DFT results

ScAgBr$_{4}$ (scandium silver bromide) [P2/m, monoclinic], -1.6% axial strain in the [001] direction
functional: PBE+D3(BJ)
remark: doubtful
electron band mass: 1.51 m₀

GaB5N3P3 [P-6m2]
functional: rev-vdW-DF2
electron band mass: 0.33 m₀

KSrCO$_{3}$F [P$\bar{6}$m2, hexagonal], biaxial ε$_{∥}$ = +2%, (0001) plane
functional: PBE
electron band mass: 0.61 m₀

HfZr3O8 [Pmmm], on the lattice of HfTi3O8
functional: LAK
remark: doubtful
electron band mass: 0.72 m₀

SrS2 [I4/mmm]
functional: WC
electron band mass: 0.80 m₀

paraelectric SbSI [Pnma, orthorhombic], +2.4% axial strain in the [010] direction
functional: LDA
electron band mass: 0.29 m₀

InGaSeTe, ultrathin sheet, both in-plane lattice constants changed by -1.2%
functional: SCAN
electron band mass: 0.16 m₀

Sn4SiSe10 [P-3m1]
functional: optB88-vdW
remark: doubtful: the gap is so narrow that the bands may be inverted
electron band mass: 0.35 m₀

Mg6CdZnO8 [C2/m], +1.5% uniaxial strain along [100]
functional: PBE
electron band mass: 0.32 m₀

LiBiI$_{4}$ (lithium bismuth iodide) [Imma, orthorhombic], biaxial ε$_{∥}$ = +0.5%, (001) plane
functional: PBE+D3(BJ)
electron band mass: 0.38 m₀

K$_{2}$TaNbO$_{6}$ (potassium tantalum niobium oxide) [P4mm, tetragonal], biaxial ε$_{∥}$ = +2%, (001) plane
functional: vdW-DF-C09
remark: doubtful
electron band mass: 0.40 m₀

GeSi2N4 [Pm]
functional: PBE
electron band mass: 0.40 m₀

1T-HfS2 [P-3m1], +3% biaxial strain in the (0001) plane
functional: PBE
remark: doubtful
electron band mass: 0.73 m₀

Al5GaAs4Sb2 [P1]
functional: LDA
electron band mass: 0.07 m₀

Cd$_{6}$ZnSeTe$_{6}$ [Cm, monoclinic]
functional: PBE
electron band mass: 0.05 m₀

MgB2Cl8 [P-3m1]
functional: PBE+D3(BJ)
electron band mass: 0.74 m₀

Cu$_{2}$InGaO$_{4}$ (copper indium gallium oxide) [Pnnm, orthorhombic]
functional: BLYP
remark: doubtful: the gap is so narrow that the bands may be inverted
electron band mass: 0.40 m₀

Ge$_{3}$In$_{2}$O$_{6}$ [I4/mmm, tetragonal]
functional: AM05
electron band mass: 0.50 m₀

PbAu2O4 [I41/a]
functional: PBE
electron band mass: 1.22 m₀

Sc$_{2}$O$_{2}$Se [I4/mmm, tetragonal]
functional: WC
electron band mass: 3.26 m₀

ottemannite Sn$_{2}$S$_{3}$ [Pnma, orthorhombic]
functional: r²SCAN
remark: doubtful
electron band mass: 0.54 m₀

SnO$_{2}$ (tin oxide) [P6$_{2}$22, hexagonal]
functional: RPBE
electron band mass: 0.36 m₀
lab value: SnO2 (P42/mnm): electron mass 0.3 m_e (density-of-states)

KScHf$_{2}$O$_{6}$ (potassium scandium hafnium oxide) [Amm2, orthorhombic]
functional: PBEsol
remark: doubtful
electron band mass: 2.00 m₀

SnGe2O6 [C222], at 8 GPa
functional: PBE
electron band mass: 0.29 m₀